Simulation summary

- CdHgSe2 in I-42d: PET-MAD-S 1.6 (machine-learned potential) V/N 29.3 Å^3/atom
- CaPtO3 in Cmcm, +2.25% shear strain between [100] and [010]: GLLB-SC electron effective mass 1.29 m0
- Mg3HgZn4Se8 in P3m1, -3% biaxial strain in the (0001) plane: DFT (r2SCAN) V/N 23.9 Å^3/atom
- Ti₂Nb₂MoNi in P4mm, tetragonal, -1.5% biaxial strain in the (110) plane: DFT (r2SCAN) out-of-plane strain normal to (110) 2.111 %
- CaCd₂S₃ in C2/m, monoclinic, on the lattice of CaMg2S3: DFT (r2SCAN) incompressibility 108 GPa
- Sc₂Ru₄GaZn in P4/mmm, tetragonal: AM05 (remark: doubtful: it includes the strain energy of another functional's geometry) formation energy -0.28 eV per atom
- Co2Cu3Ni3 in Pm: PET-OMat-S (machine-learned potential) formation energy 0.07 eV per atom
- ordered YTa₀.₅Nb₀.₅Sn in P4̄m2, tetragonal, +1.5% shear strain between [110] and [001]: PBEsol+DMFT largest long-lived d-shell local moment in the paramagnetic state 0.124 Bohr magnetons, maximum instantaneous local moment of a d shell 1.732 Bohr magnetons, mass enhancement factor 1.022
- 2H-YCuO2 in P63/mmc: RS-DDH photon energy at which the absorption coefficient reaches 10 μm⁻¹ 4.534 eV, 589 nm reflectivity 11.87 %, n at 589 nm 2.051, extinction coefficient k at 589 nm 0.000, n at 193 nm 1.897, extinction coefficient k at 193 nm 0.617
- DyCuPb in F-43m: DFT (PBEsol) total magnetic moment per atom 1.61 μ_B/atom
- carbon bisulfide (CS₂) in Pa3̄, cubic: rev-vdW-DF2 Hill shear modulus 3.06 GPa, VRH Young's modulus 7.97 GPa, elastic modulus C11 9.41 GPa, elastic modulus C12 5.24 GPa, elastic modulus C44 3.97 GPa
- Co₂In in P6₃/mmc, hexagonal: AM05 mean density of states in a window of roughly ±0.2 eV centred on EF 2.035 states/eV per atom, degree of spin polarisation around EF -73.97 %, maximum local spin moment 1.606 Bohr magnetons
- La₂Rh₄Si₄ON in P4/mmm, tetragonal: DFT (r2SCAN) V/N 15.9 Å^3/atom
- NaLaZr₂O₆ in R3, rhombohedral, -2.25% uniaxial strain along [1-100], other dimensions held: hybrid DFT (HSE06) calculated smallest direct gap 5.701 eV, energy difference ΔE with respect to the unstrained lattice 6.446 meV/atom, stress along the uniaxial loading direction (positive for tension) -6.448 GPa
- Cd₃Hg₂ZnS₆ in P3m1, trigonal: HSEsol calculated smallest direct gap 1.212 eV
- Mg3Hg2S5 in I-4m2: DFT (r2SCAN) incompressibility 60 GPa
- SnGePb4 in P-3m1, at 3 GPa: PET-OMAD-S (machine-learned potential) V/N 34.1 Å^3/atom
- Ti2VSi3 in Amm2, -0.5% biaxial strain in the (010) plane: DFT-LDA V/N 13.3 Å^3/atom
- IrMo₄Al₅ in P4/mmm, tetragonal: HSEsol mean density of states in a window of roughly ±0.2 eV centred on EF 0.455 states/eV per atom
- Sc₇Ni₂Te₂ in Imm2, orthorhombic, +3% uniaxial strain along [100]: DFT (r2SCAN) d_max from Ni to its first coordination shell 3.007 Å, average lateral strain -0.959 %
- Sr₄Cd₃Ga in Pmm2, orthorhombic: DFT-LDA mean density of states in a window of roughly ±0.2 eV centred on EF 0.861 states/eV per atom
- NaIn₃ in Pm3̄m, cubic: PET-MAD-S 1.6 (machine-learned potential) wavenumber of the lowest-lying optical phonon at the Brillouin zone centre (negative if imaginary) 65.25 1/cm
- Sc₄RhPt₂Ga in R3̄m, rhombohedral: DFT (PBEsol) V/N 17.3 Å^3/atom
- BaPbBr in R3̄m, rhombohedral: DFT-LDA (remark: doubtful: it includes the strain energy of another functional's geometry) formation energy -1.47 eV per atom
- Au3Cu3P2S8 in P1: DFT (PBEsol) V/N 18.9 Å^3/atom
- GaSF in P3m1, trigonal, at 0.5 GPa: rVV10 V/N 19.4 Å^3/atom
- In2Al4As5P in P3m1: DFT (PBEsol) (remark: without LO-TO splitting) top zone-centre optical mode 425 1/cm
- Mn₂NiMoO₆ in R3, rhombohedral: SevenNet-l3i5 (machine-learned potential) V/N 11.4 Å^3/atom
- Ru₃Ni₃Ge₂Si₂ in Cm, monoclinic, -0.5% biaxial strain in the (010) plane: DFT (r2SCAN) mean density of states in a window of roughly ±0.2 eV centred on EF 0.654 states/eV per atom, energy difference ΔE with respect to the unstrained lattice 0.488 meV/atom, mean biaxial stress (tension positive) -1.133 GPa
- Ru5NiSi6 in C2/m: DFT (r2SCAN) minimum first-shell distance around Ni 2.469 Å, d_max from Ni to its first coordination shell 2.489 Å
- MgIn₂SnAs₄ in Aem2, orthorhombic: vdW-DF3-opt2 (remark: doubtful: it includes the strain energy of another functional's geometry) formation energy -0.24 eV per atom
- LiIn₂AsS₂ in I4̄m2, tetragonal: PET-MAD-S 1.6+D3(BJ) (machine-learned potential) (remark: without LO-TO splitting) top zone-centre optical mode 382 1/cm